{"formula": "orthorhombic Cu2HgIn2S5", "sg": "C2221, no. 20", "case": "temperature: 300", "xc": "HSE06 hybrid DFT", "c-axis lattice thermal conductivity at 300 K from the Boltzmann transport equation with HSE06 [W/mK]": 2.54}
{"formula": "CuTaS3", "sg": "Pnma", "case": "temperature: 300", "xc": "HSE06 hybrid DFT", "c-axis lattice thermal conductivity at 300 K from the Boltzmann transport equation with HSE06 [W/mK]": 3.61}
{"formula": "monoclinic CaGa4O7", "sg": "C2/c, no. 15", "case": "temperature: 300", "xc": "HSE06 hybrid DFT", "c-axis lattice thermal conductivity at 300 K from the Boltzmann transport equation with HSE06 [W/mK]": 10.66}
{"formula": "R-niobium pentoxide", "sg": "C2/m, no. 12", "case": "temperature: 300", "xc": "HSE06 hybrid DFT", "c-axis lattice thermal conductivity at 300 K from the Boltzmann transport equation with HSE06 [W/mK]": 10.65, "observed": "Nb2O5 (amorphous): thermal conductivity = 1 W/(m K) (film, 298 K, before heating, picosecond thermoreflectance)"}
{"formula": "tetragonal Ag2GaAlS4", "sg": "I-4, no. 82", "case": "temperature: 300", "xc": "HSE06 hybrid DFT", "c-axis lattice thermal conductivity at 300 K from the Boltzmann transport equation with HSE06 [W/mK]": 1.15}
{"formula": "orthorhombic Sc2SO6", "sg": "P212121, no. 19", "case": "temperature: 300", "xc": "HSE06 hybrid DFT", "c-axis lattice thermal conductivity at 300 K from the Boltzmann transport equation with HSE06 [W/mK]": 4.81}
{"formula": "cubic Y3InO6", "sg": "Ia-3, no. 206", "case": "temperature: 300", "xc": "HSE06 hybrid DFT", "c-axis lattice thermal conductivity at 300 K from the Boltzmann transport equation with HSE06 [W/mK]": 8.72}
{"formula": "Cd3ZnSe4", "sg": "I-42m", "case": "temperature: 300", "xc": "HSE06 hybrid DFT", "c-axis lattice thermal conductivity at 300 K from the Boltzmann transport equation with HSE06 [W/mK]": 6.27}
{"formula": "Ba4Bi2O", "sg": "I4mm", "case": "temperature: 300", "xc": "HSE06 hybrid DFT", "c-axis lattice thermal conductivity at 300 K from the Boltzmann transport equation with HSE06 [W/mK]": 0.68}
{"formula": "orthorhombic YAlGeO5", "sg": "Pbam, no. 55", "case": "temperature: 300", "xc": "HSE06 hybrid DFT", "c-axis lattice thermal conductivity at 300 K from the Boltzmann transport equation with HSE06 [W/mK]": 11.33}
{"formula": "MgZn2Te3", "sg": "Cc", "case": "temperature: 300", "xc": "HSE06 hybrid DFT", "c-axis lattice thermal conductivity at 300 K from the Boltzmann transport equation with HSE06 [W/mK]": 12.46}
{"formula": "MgZrO3", "sg": "R-3", "case": "temperature: 300", "xc": "HSE06 hybrid DFT", "c-axis lattice thermal conductivity at 300 K from the Boltzmann transport equation with HSE06 [W/mK]": 8.45}
{"formula": "orthorhombic ZnInAsTe", "sg": "Pmn21, no. 31", "case": "temperature: 300", "xc": "HSE06 hybrid DFT", "c-axis lattice thermal conductivity at 300 K from the Boltzmann transport equation with HSE06 [W/mK]": 10.88}
{"formula": "monoclinic ScGaO3", "sg": "C2/m, no. 12", "case": "temperature: 300", "xc": "HSE06 hybrid DFT", "c-axis lattice thermal conductivity at 300 K from the Boltzmann transport equation with HSE06 [W/mK]": 18.99}
{"formula": "triclinic LuMoO4", "sg": "P-1, no. 2", "case": "temperature: 300", "xc": "HSE06 hybrid DFT", "c-axis lattice thermal conductivity at 300 K from the Boltzmann transport equation with HSE06 [W/mK]": 5.39}
{"formula": "La2MgGeO6", "sg": "P21/c", "case": "temperature: 300", "xc": "HSE06 hybrid DFT", "c-axis lattice thermal conductivity at 300 K from the Boltzmann transport equation with HSE06 [W/mK]": 3.76}